{"compound": "CaF₂(110) (fluorite type)–La(111) interface", "method": "r²SCAN+rVV10", "remark": "this method failed a lab check: a work of adhesion's change between two substrates", "work of separation [J/m²]": 0.750, "work of adhesion (at most twice the metal's surface energy) [J/m²]": 0.754, "contact angle [degrees]": 96.6}
{"compound": "antifluorite Na₂Te(111) with a face-centered cubic Ag(111) overlayer", "method": "r²SCAN+rVV10 with HSE06 band edges", "remark": "this method failed a lab check: a barrier's change between two metals on one substrate", "electron barrier [eV]": 0.814, "hole barrier [eV]": 1.91}
{"compound": "cubic Nb₃Al₂C(110) on top of cubic BaSnO₃(110)", "method": "r²SCAN+rVV10", "remark": "this method failed a lab check: work of separation", "work of separation [J/m²]": 3.20}
{"compound": "interface of ZnO with Mg₀.₀₆₂₅Zn₀.₉₃₇₅O on ZnO(0001)", "method": "HSE06+SOC", "remark": "this method failed a lab check: barrier for holes", "hole barrier from the first layer into the second [eV]": 0.0384}